Computed values

formula & space group & case & theory & remark & result \\
\hline
indium gallium aluminum antimonide InGa$_2$Al$_2$Sb$_5$ & Cm & point defect Mg$_\text{Ga}$ (site 1 of 2), substituted fraction x = 1/6 & r2SCAN meta-GGA & doubtful & substitution energy E$_{sub}$ 0.12 eV \\
Pd3Ag4 & Immm & (010) surface, 4.0 Å film & DFT (PBEsol) & - & specific surface energy 1.48 J/m2 \\
Ta-W-Mo compound TaW$_2$Mo & F-43m & - & DFT (PBEsol) & - & density of states N(E) averaged over approximately E$_F$ ± 0.4 eV 0.456 states/eV per atom \\
calcium magnesium titanium oxide Ca$_3$MgTi$_4$O$_{12}$ & Pm & - & MACE-MPA-0 (machine-learned potential) & - & cell volume per atom 11.3 Å³ per atom \\
ClHSZr & R3m & neutral point defect Cl$_\text{S}$, pure-element reservoirs, 28-atom supercell & rev-vdW-DF2 & - & E$_{form}$ 0.69 eV \\
Co-Pt-Ni compound Co$_2$PtNi$_2$ & - & (110) slab, thickness: approx. 7 Å, indexing: ordered cell, substitution: Al for outermost Pt & HSE06 hybrid DFT & doubtful: the cells may be in different spin or electronic states, so their differences needn't come from the stated change & work function φ 4.32 eV \\
GeSi$_4$Sn$_3$ & Pmm2 & neutral point defect V$_\text{Si}$ (site 3 of 3), supercell size: 32 atoms & r2SCAN meta-GGA & - & density of states N(E) averaged over approximately E$_F$ ± 0.4 eV 0.238 states/eV per atom \\
tungsten molybdenum vanadium telluride WMo$_2$VTe$_8$ & P1 & - & PBEsol+DMFT & - & long-time d-shell moment in the paramagnet (maximum over sites) 0.584 μB; max. instantaneous d moment 1.970 μB \\
Pt-Au-Ag compound PtAuAg$_2$ & P-6m2 & - & EAM (force field) & - & shear modulus (VRH average) 41.70 GPa; modulus of elasticity (Hill average) 114.9 GPa; elastic stiffness c11 254.5 GPa; elastic stiffness c12 155.4 GPa; elastic stiffness c13 105.2 GPa; elastic stiffness c33 195.1 GPa \\
CdPSSe$_2$ & - & point defect Sb$_\text{Se}$ in a sheet, substituted fraction x = 1/12 & r2SCAN+rVV10+SOC & doubtful: it includes the strain energy of another functional's geometry & substitution energy E$_{sub}$ 1.78 eV \\
Co-Ni compound Co$_7$Ni$_2$ & P-31m & neutral point defect Ni$_\text{Co}$ (next to 6 Co and 6 Ni), supercell size: 27 atoms & r2SCAN meta-GGA & - & density of states N(E) averaged over approximately E$_F$ ± 0.4 eV 0.940 states/eV per atom; spin polarisation in the vicinity of the Fermi level -68.06 %; total spin magnetic moment of the cell 41.33 μB; highest spin moment of any atom 2.016 μB \\
magnesium copper phosphide MgCuP & P4/nmm & (001)-oriented surface, film 12.2 angstroms in thickness & DFT-LDA & doubtful: it includes the strain energy of another functional's geometry & specific surface energy 0.91 J/m2 \\
tin zinc oxide Sn$_2$ZnO$_3$ & Pmmn & ultrathin sheet, 2-layer & rVV10 & - & conduction band minimum below the vacuum level 3.11 eV \\
Cu2P & Fm-3m & (111) surface, 9.4 Å film & TM & - & density of states N(E) averaged over approximately E$_F$ ± 0.2 eV 0.536 states/eV per atom \\
S$_2$SeTeTi$_2$ & Pm & - & rVV10 & - & density of states N(E) averaged over approximately E$_F$ ± 0.4 eV 0.662 states/eV per atom \\
Rb2LiCrBr6 & P-3m1 & - & r2SCAN meta-GGA & doubtful & effective mass of electrons 1.50 m_0 \\